Simulation summary

formula; system; method; remark; absolute value of the vacuum-level discontinuity across the film [eV]; Δ(E_vac − E_VBM) relative to the bare film (bulk VBM, mean of the two faces) [eV]
a free-standing (100) film of 6 cation layers cut from β (C2/m) Ga2O3; indexed on a 12.2 × 3.0 × 5.8 Å cell, 2×1 cell, with 5 H2O taken up on each face per 35 Å² cell; r²SCAN+rVV10; "not checked against measurements; some molecules are loosely bound and turn easily; sensitive to the arrangement of H"; 0.06; -1.60